LDA run on RbK2NbO4 in I-42m (remark: doubtful: it includes the strain energy of another functional's geometry) finished: formation energy = -2.4 eV atom⁻¹
LDA run on intermetallic CaPdAu6 in I4/mmm, #139 finished: mean density of states in a window of roughly ±0.2 eV centred on EF = 0.262 states/eV per atom
LDA run on intermetallic TiNiPd2 in F222, #22 finished: mean density of states in a window of roughly ±0.4 eV centred on EF = 0.756 states/eV per atom, TiPd3–TiNi3 mixing energy (I4/mmm endmembers as reference) = 34.15 meV per atom
r²SCAN run on ScAsO4 in P21/c finished: speed of sound (shear waves, polycrystal) = 4.974 km/s, ΘD (elastic) = 753.3 K
HSEsol run on barium lanthanum telluride (BaLaTe2) in C2/m, #12 finished: mean density of states in a window of roughly ±0.4 eV centred on EF = 0.399 states/eV per atom
HSE06 run on yttrium zirconium nitride (YZr2N3) in P-3m1, #164 (remark: doubtful: it includes the strain energy of another functional's geometry) finished: formation energy = -1.9 eV atom⁻¹
PBEsol run on HfZrTi2Ta4Ge4 in Amm2, #38, P = 16 GPa finished: V/N = 16 Å^3/atom
r2SCAN+D4 run on Ag3PS4 (silver thiophosphate) in Pmn21, #31, +1% biaxial strain in (100), no Poisson relaxation finished: E_strain = 1.548 meV per atom, average in-plane normal stress (+ tensile, − compressive) = 1.145 GPa
PBEsol run on RbScSbH in P3m1 (remark: without LO-TO splitting) finished: highest Γ-point phonon frequency = 1304 cm-1
r²SCAN run on intermetallic Rh2NiIn4 in I4/mmm, #139 finished: e-ph resistivity at 300 K (I ∥ ab) = 15.71 μΩ-cm, c-axis ρe-ph at 300 K = 24.00 μΩ-cm, λep = 0.408, electronic mean free path at T = 300 K = 7.708 nm
PBEsol run on barium lanthanum ruthenium oxide (Ba2LaRuO6) in R-3, #148 (remark: not the ground state) finished: formation energy = -2.5 eV atom⁻¹
r²SCAN run on La2Se3S in Imm2, #44 finished: relative permittivity εr (electronic contribution, averaged over directions) = 6.287, long-wavelength refractive index n∞ averaged over polarisation directions = 2.507
LDA run on Ag2RbPS4 in I-42m, #121 finished: directional harmonic mean hole mass ⟨1/mh*⟩⁻¹ = 0.594 m_0
r²SCAN run on yttrium indium aluminum nitride (YIn2AlN4) in I-4, #82 finished: Hill shear modulus = 52.95 GPa, Hill-averaged Young's modulus = 141.8 GPa, elastic stiffness coefficient c11 = 186.8 GPa, elastic stiffness coefficient c12 = 124.2 GPa, elastic stiffness coefficient c13 = 126.8 GPa
PET-MAD-S 1.6 (machine-learned potential) run on KBiIn2I5Cl in P1, #1 (remark: without LO-TO splitting) finished: highest Γ-point phonon frequency = 183 cm-1
EAM (force field) run on intermetallic TiCuAl2 in P4/mmm, #123 (remark: doubtful: it relaxed to a cell whose proportions differ from the given one's by over 8%) finished: bulk modulus B = 78 GPa